Simulation summary

Calculations on substitutional H on an O site in a-In2O3 (150-atom supercells) (H bound to a pair of In atoms at distances of 1.95 and 2.06 Å, q = -1, no O closer to H than the one at 2.64 Å) with DFT (r2SCAN) (remark: a learned potential made the glass; this method's wavenumbers just missed their lab check) yield a highest harmonic wavenumber of H of 1098 cm-1 and a Bader charge of H of -0.50 e. Calculations on single hydrogen atom at an oxygen vacancy site in amorphous In-Al-Zn oxide, cation ratio In:Al:Zn = 3:1:2 (Zn–H–In bridge in charge state -1, Zn–H 1.71 Å, H–In 1.90 Å, min. H···O separation 2.48 Å) with DFT (r2SCAN) (remark: a learned potential made the glass; this method's wavenumbers just missed their lab check) yield a highest harmonic wavenumber of H of 1547 cm-1 and a Bader charge of H of -0.44 e. With DFT (r2SCAN), we obtain for interstitial H in amorphous Sn-Zn-O with an Sn/Zn atomic ratio of 1/1 (Zn–H–Sn bridge in charge state -1, Zn–H 1.65 Å, H–Sn 2.06 Å, min. H···O separation 2.40 Å) (remark: a learned potential made the glass; this method's wavenumbers just missed their lab check) a highest harmonic wavenumber of H of 1555 cm-1 and a Bader charge of H of -0.47 e.